{"compound": "bare NiSi(010), in the setting Pnma, whose b is the shortest axis", "system": "surface Ni atom (bonded to 4 Si, and to S of the adsorbate; 0.2 Å above the adsorbate-free surface's top heavy atom) beside reacted SF4 (split into F2S (on Ni) and 2 × F (on Si)), coverage 0.89 per nm²", "method": "r2SCAN+rVV10", "remark": "the thin slab distorts; the surface is metastable, as it has a lower form; other products may be lower", "minimum Ni–Si bond length [Å]": 2.27, "longest Ni-Si bond distance [Å]": 2.38, "Ni(surface)-S(adsorbate) bond distance [Å]": 2.10}